Compound	Space group	System	Functional	Remark	Static k value
NaTlSe2S	Cm	-	SG4	doubtful	22.4
LaInF6	Fm-3m	-	PBEsol	-	6.3
YNa₂SbTe₄	P2/m, monoclinic	-	r²SCAN	-	36.6
Sr4ZrPb3O12	P-1	+0.8% biaxial strain in the (010) plane	r²SCAN	-	25.3
strontium orthogermanate	I4/mmm, tetragonal	-	r2SCAN+D3(BJ)-ATM	-	15.1
Ca2InPN4	Pmn21	-	r2SCAN+D4	-	11.0
Zn₃BeTe₄	P4̄3m, cubic	-3% (001) biaxial strain	PBEsol	-	10.6
Tl₂PdF₆	Fm3̄m, cubic	under uniaxial strain of -2.25% in the [110] direction, other dimensions fixed	PBEsol	-	13.8